First-principles data

compound & symmetry & case & functional & remark & isotropic ¹⁷O hyperfine coupling a [MHz] & axial ¹⁷O hyperfine coupling b (A∥ = a + 2b) [MHz] & quadrupole coupling eQVzz/h of ¹⁷O [MHz] & net spin on the atom (in its Voronoi cell) [electrons] \\
\hline
HfO2 & Pca21 & Si on Hf's site next to a vacancy of O, charge -3, spin 1/2, on the O site with 3 Hf at a mean 2.10 Å, about C1 symmetry, nucleus: O with 3 Hf at 2.04 to 2.10 Å, 2.89 Å from the atom with the most spin & PBEsol on HSE06 geometries & the electron may be partly the host's own & -5.85 & -3.46 & 1.65 & 0.037 \\
monoclinic ZrO2 & No. 14 & Mn_Zr defect, charge -1, spin 2, about C1 symmetry, nucleus: O with 3 Zr at 2.09 to 2.19 Å and 1 Mn at 2.28 Å, 2.28 Å from the atom with the most spin & PBEsol on HSE06 geometries & - & -11.5 & -1.75 & -1.12 & 0.055 \\